First-principles data

BaTe2 (barium ditelluride) (space group Pnma), p-type transport by r2SCAN with spin–orbit coupling (remark: The undoped crystal's own electrons and holes change the coefficient by 10 μV/K or more up to 10¹⁸ per cm³ at 600 K and up to 10¹⁹ at 900 K, and the second set's often at heavier doping and lower temperature too. Those values, of which some even have their sign reversed, hang on the gap, and on giving electrons and holes the same relaxation time. r2SCAN usually makes a gap too narrow. HSE06 gives these bands a gap of 0.76 eV) -> peak thermoelectric power factor per relaxation time at room temperature 11 ×10¹⁰ W/(m K² s), peak thermoelectric power factor per relaxation time at 600 K 20 ×10¹⁰ W/(m K² s), peak thermoelectric power factor per relaxation time at 900 K 23 ×10¹⁰ W/(m K² s)
Sr2BN2Cl (space group Pnma) by r2SCAN -> rms vibrational amplitude of strontium along a single axis at T = 0 K 0.044 Å, rms vibrational amplitude of boron along a single axis at T = 0 K 0.061 Å, rms vibrational amplitude of nitrogen along a single axis at T = 0 K 0.064 Å, rms vibrational amplitude of chlorine along a single axis at T = 0 K 0.059 Å